Computed values

We ran hybrid DFT (HSE06) on Fe2CrCSn [P4/mmm] and found that its calculated band gap is 0.00 eV.
When Cd4OS3 [Pmn21] (+3% uniaxial strain along [100]) is calculated with LC-ωPBE, the calculated band gap is 6.77 eV.
We ran hybrid DFT (HSE06) on In7AlAs2Sb6 [Pm] (on the lattice of Ga7AlAs2Sb6) (remark: doubtful: the cells may differ in a second way, such as a distortion that only some of them made, so their differences needn't come from the stated change) and found that its calculated band gap is 0.77 eV.
We ran hybrid DFT (HSE06) on Rb2LaLuTe4 [P2/m] and found that its calculated band gap is 2.11 eV.
We ran DFT-PBEsol on GdAgS2 [R-3m] and found that its calculated band gap is 1.14 eV.
When TaW8 [I4/mmm] is calculated with DFT (r2SCAN), the calculated band gap is 0.00 eV.
We ran optB88-vdW on Ru6Al4SiGe [C2/m] (-1% uniaxial strain along [100]) and found that its calculated band gap is 0.00 eV.
We ran v2-sregTM on FeRhNi2 [P4/mmm] and found that its calculated band gap is 0.00 eV.
When Ag4AlSnSb2 [P-4m2] is calculated with HSEsol, the calculated band gap is 0.00 eV.
We ran hybrid DFT (HSE06) on In7AlN4P4 [P3m1] and found that its calculated band gap is 0.00 eV.
When MgCd3Hf4N8 [C2] (on the lattice of MgZn3Hf4N8) is calculated with RS-DDH, the calculated band gap is 3.17 eV.
We ran HSEsol on molybdenum disilicide (MoSi2) [P4/mmm] and found that its calculated band gap is 0.00 eV.